DFT results

formula	space group	system	theory	remark	total spin moment per cell [Bohr magnetons]	highest spin magnetic moment among all atomic sites [Bohr magnetons]
monoclinic CaC2N2S2	C2/c	Y substitutional on Ca, 25% Y	hybrid DFT (HSE06)	doubtful	0.000	0.000
tetragonal BeZnS2	I-42d	neutral vacancy on the Be sublattice, 32-atom cell	TASK	doubtful: the moment doesn't fit the electron count, so bands are partly filled on this k-mesh	0.503	0.057
orthorhombic Y2MnS4	Cmc21	neutral vacancy on the S sublattice (site 3 of 4), 28-atom cell	r2SCAN+rVV10	not the ground state; doubtful: the moment doesn't fit the electron count, so bands are partly filled on this k-mesh	18.11	4.434
orthorhombic Cd3Zn5Te8	Pmm2	neutral Zn-on-Te antisite (site 2 of 6), 32-atom cell	DFT (r2SCAN)	doubtful	0.250	0.028